Q: What does r2SCAN+rVV10 give for an unsupported 6-cation-layer (101) slab cleaved from ferroelectric o-ZrO2 (Pca21) (polar axis ∥ c, adsorbate-free) (remark: not checked against measurements; it may have no barrier to the lower form; only metastable; the k-mesh can miss a band edge)?
A: The ionization energy at the positive polar face is 5.00 eV, the VBM depth below the vacuum level of the negative polar face is 6.48 eV, the electron affinity of the positive polar surface is 1.96 eV, the EA (negative polar face) is 3.44 eV and the calculated E_g (counting any surface states) is 3.0 eV.

Q: What does r2SCAN+rVV10 give for an unsupported 5-cation-layer (111) slab cleaved from ferroelectric o-Hf0.5Zr0.5O2 (Pca21) (c as the polar axis, Hf layers alternating with Zr layers, each surface carrying 3 adsorbed NH3 per 45 Å²) (remark: the same calculation in HSE06 missed its lab check; sensitive to the arrangement of H; the k-mesh can miss a band edge)?
A: The ionization energy (IE) from the bulk VBM at the face with positive polarization charge is 3.93 eV and the E_vac − E_VBM(bulk) at the negative polar surface is 5.27 eV.

Q: What does one-shot HSE06 on r2SCAN+rVV10 orbitals and geometries give for a free-standing (110) film of 5 cation layers cut from rock salt (Fm-3m) MgO (bare) (remark: this method missed its lab check; the k-mesh can miss a band edge)?
A: The IP (bulk VBM, average of both sides) is 6.92 eV.

Q: What does one-shot HSE06 on r2SCAN+rVV10 orbitals and geometries give for a free-standing (112) film of 6 cation layers cut from anatase (I41/amd) TiO2 (at -2% biaxial strain, bare) (remark: this method missed its lab check; the k-mesh can miss a band edge)?
A: The IP (bulk VBM, average of both sides) is 8.84 eV.